First-principles data

Q: What does PBEsol on HSE06 geometries give for the Sc–H complex (Sc_Al–H_i) in wurtzite AlN (charge 0, spin 1/2, about Cs symmetry, nucleus: Sc with 1 H at 2.03 Å and 4 N at 2.05 to 2.11 Å, part of the defect, 2.03 Å from the atom with the most spin) (remark: not checked against measurements; this charge is never the stable one)?
A: The CQ(⁴⁵Sc) is -16.4 MHz.

Task: estimate the DD-PBE0 on HSE06 geometries result for the Sc–N complex (Sc_Ga–N_i) in wurtzite GaN (charge +2, spin 1/2, about Cs symmetry, nucleus: Sc with 6 N at 2.02 to 2.40 Å, part of the defect, 2.36 Å from the atom with the most spin) (remark: not checked against measurements).
Answer: CQ(⁴⁵Sc) -46.8 MHz

Task: estimate the HSE06 result for the Sc–Zr complex (Sc_Hf–Zr_Hf) in monoclinic HfO2 (P21/c, no. 14) (charge +1, spin 1, about C1 symmetry, nucleus: Sc with 7 O at 2.11 to 2.21 Å, part of the defect, 2.16 Å from the atom with the most spin) (remark: not checked against measurements; the sign means little, as η is near 1).
Answer: CQ(⁴⁵Sc) 9.64 MHz and ηQ 0.90

Q: What does DD-PBE0 on HSE06 geometries give for Sc on Al's site in alpha-Al2O3 (R-3c) (charge +1, spin 1/2, about C1 symmetry, nucleus: Sc with 6 O at 1.98 to 2.12 Å, part of the defect, 4.29 Å from the atom with the most spin) (remark: not checked against measurements)?
A: The CQ(⁴⁵Sc) is -18.5 MHz.